Computed values

ωB97M-V//ωB97X-D3(BJ) run on gas-phase dissociative electron attachment e⁻ + Zr(MeCp)Me → ZrMe + MeCp⁻ (remark: not checked against measurements; a ground state's spin is unsure) finished: thermodynamic threshold energy at 0 K = 2.83 eV
optB88-vdW//rev-vdW-DF2 run on Ir(CH2CHCH2)2* → Ir(CH2CHCH2)* + CH2CHCH2* on Ir(211) (remark: this method puts whole depositions too far uphill) finished: reaction energy relative to isolated adsorbed species, without coadsorbate interactions = -0.69 eV
DD-PBE0 on HSE06 geometries run on 4H-silicon carbide (P63mc), complex formed by antisite C on the Si sublattice and a Si vacancy, 4H polytype, charge -3, spin 1/2, on the hexagonal site of Si and the quasi-cubic site of Si, about Cs symmetry, nucleus: C with 1 C at 1.67 Å and 3 Si at 1.92 to 1.94 Å, 2.6 Å from the atom with the most spin, mean of 2 alike finished: A_iso(¹³C) = 15.8 MHz, axial component b of the carbon-13 hyperfine tensor (A∥ = a + 2b) = 1.81 MHz, atomic spin population (Voronoi partitioning) = 0.015 electrons
DFT-HSE06 run on wurtzite GaN (P63mc), vacancy of N, net spin 1 μB at charge +2 and 0 μB at charge +1 (remark: one charge is never the lowest (negative U)) finished: ε(2+/1+) − E_v = 0.40 eV, E_c − ε(2+/1+) = 2.81 eV
ωB97M-V//ωB97X-D3(BJ) run on gas-phase dissociative electron attachment e⁻ + SeEtCl → SeCl + C2H5⁻ (remark: not checked against measurements) finished: thermodynamic threshold energy at 0 K = 2.81 eV
rev-vdW-DF2//r2SCAN+rVV10 run on adatom on Cu(111), reaction Cu* + 2 HCl(g) + 2 N2H4(g) → CuCl2(N2H4)2(g) + H2(g) at the added Cu atom (originally bonded to 3 Cu), 1.37 nm² surface cell (remark: not checked against measurements) finished: energy of the overall reaction per atom removed = -1.74 eV
DFT-r2SCAN run on oxygen interstitial defect in amorphous In-Ga-Zn oxide of metal composition In:Ga:Zn = 4:1:1, charge -2, as an oxide ion, with O bonded to Ga at 1.92 Å, In at 2.09 Å, Ga at 2.23 Å, In at 2.24 Å (remark: a learned potential made the glass) finished: ω_max of the defect (harmonic, host fixed) = 562 cm-1, Bader charge q_Bader of that O = -1.31 e
LDA + Kubo-Greenwood on PBEsol geometries run on NiSi (nickel monosilicide) (Pnma), random substitution of silicon by phosphorus, 12.0 defects per 100 lattice sites, i.e. 24% of the Si sublattice, static lattice, directionally averaged (remark: not checked against measurements) finished: electrical resistivity in the T → 0 limit = 25.9 μΩ-cm, concentration-normalised residual resistivity of the defects = 2.2 μΩ cm per % of sites
rev-vdW-DF2 run on CH3C(CH2)NCCH2(ads) → CH3C(CH2)N(ads) + CH2C(ads) on NiSi2(111) with Si termination (remark: this method missed its lab check) finished: activation energy from the adsorbed reactant = 1.12 eV, TS energy vs. gas-phase reactant = -1.30 eV
r2SCAN with HSE06 band edges run on normal spinel magnesium aluminate, Cu atom occupying a Mg lattice site (remark: a further charge may be stable; this method missed its lab check) finished: lower end of the stable charge-state range = -1 e
r2SCAN+rVV10 on rev-vdW-DF2 geometries run on bare m-HfO2(-111) surface, ordered monolayer of the alcohol C8H18O (R-OH → RO* + H*, R = octyl, H* on a surface anion), surface density 4.58 molecules per nm², 2 in each cell (remark: not checked against measurements; protons moved, so the layer isn't quite the equation's product) finished: energy of reaction per attached molecule starting from the unfunctionalised substrate and the gas (negative if downhill) = -2.11 eV
PBEsol ΔSCF on r2SCAN geometries run on beta-Si3N4 (P63/m), Si on N's site next to a vacancy of N, charge 0, on the N site with 3 Si at 1.73 Å and the N site with 3 Si at 1.73 to 1.74 Å, atom: N with 3 Si at 1.76 to 1.77 Å, 2.7 Å from the defect (remark: such values missed their lab check) finished: N 1s core-level shift relative to the same site in the perfect crystal = 0.21 eV, N 1s core-level shift with respect to the site-averaged pristine bulk value = 0.31 eV
B2GP-PLYP-D3(BJ)//ωB97X-D3(BJ) run on gas-phase dissociative electron attachment e⁻ + ZnCl2(SMe2) → ZnCl2⁻ + Me2S (remark: not checked against measurements) finished: thermodynamic threshold energy at 0 K = -0.28 eV
PBEsol ΔSCF on r2SCAN geometries run on TaN(001)/a-Al2O3/TaN(001) stack with 4.8 extra O atoms per nm², O atom (bonded to 3 Al at 1.76 to 1.80 Å; bonded to the added Al; 2.0 Å into the amorphous Al2O3 from the electrode's outer plane) at Al on Ta's site (0.3 Å outside the electrode's outer plane) in a stack (remark: atoms' shifts narrowly missed their lab check; one small model of the interface; the stack has a lower, rebuilt form) finished: O 1s chemical shift relative to the same atom in the absence of the defect = 0.62 eV, initial-state contribution to the O 1s core-level shift relative to the same atom without the defect = 0.21 eV, final-state contribution to the O 1s core-level shift relative to the same atom without the defect = 0.41 eV
r2SCAN with spin–orbit coupling + Boltzmann transport with a constant mean free path run on CaAg (Cmcm), r2SCAN structure, axes a < c < b (remark: the same calculation in r2SCAN missed its lab check; a component's sign depends on the scattering that is assumed) finished: ordinary R_H at 295 K (H ∥ a, low-field limit, negative if electron-like) = 0.311 ×10⁻¹⁰ m³/C, weak-field ordinary Hall coefficient at 295 K with the magnetic field along the b axis = -0.232 ×10⁻¹⁰ m³/C, initial slope dρ_H/dB of the ordinary Hall resistivity at 295 K for B ∥ c (negative if electron-like) = -1.52 ×10⁻¹⁰ m³/C, low-field ordinary Hall constant at 295 K, averaged over field directions (positive if hole-like) = -0.479 ×10⁻¹⁰ m³/C
transition-state theory on rev-vdW-DF2//r2SCAN+rVV10 run on amorphous SiO2 with 4.1 OH/nm², reaction Mo(cht)(CO)3 → Mo(cht)(CO)2* + CO (Mo(cht)(CO)3 = tricarbonyl(cycloheptatriene)molybdenum) at a full inhibitor layer of trimethoxy(propyl)silane (bound by Si(nPr)(OMe)3 + H* → SiC5H13O2* + CH4O; 2.8 per nm²), less one molecule per cell,, surface cell area 1.45 nm², p = 10 Pa (remark: not checked against measurements; from a constrained structure, not a true saddle; one patch of a glass that a learned potential made; the slab has a lower form; with estimated vibrations) finished: log10 of the net rate per site in s⁻¹ at 150 °C, ignoring competing reactions = -10.4, log10 of the net rate per site in s⁻¹ at 250 °C, ignoring competing reactions = -8.6, log10 of the net rate per site in s⁻¹ at 350 °C, ignoring competing reactions = -7.4